First-principles data

| Compound | Space group | Case | Theory | Remark | Result |
|---|---|---|---|---|---|
| Fe8Ni8Ga6Si7 | Fm-3m | - | PBE | - | largest spin moment on one atom 1.490 μB |
| Sn3Ge2 | R-3m | - | optB88-vdW | - | density of states within about 0.2 eV of the Fermi level 0.538 states/eV per atom |
| In3O4Br | P4/mmm | - | PBEsol | doubtful | density of states within about 0.2 eV of the Fermi level 0.030 states/eV per atom |
| anhydrous lithium hydroxide (LiOH) | P4/nmm | uniaxially strained by -1.5% along [100] | HSE06@PBE | - | computed band gap 6.17 eV |
| La2RuAlO6 | P4/mmm | P = 4.5 GPa | PBEsol | - | volume 11.2 Å³/atom |
| InAgO | Cmme | - | PBEsol | - | volume 17.8 Å³/atom |
| hafnium(III) nitride (HfN) | P63mc | - | PBE | doubtful: it includes the strain energy of another functional's geometry | energy relative to the P63/mmc structure 405.7 meV/atom |
| ordered In0.75Ga0.25Se | Cm | - | PBE+D3(BJ) | - | computed smallest direct gap 0.310 eV |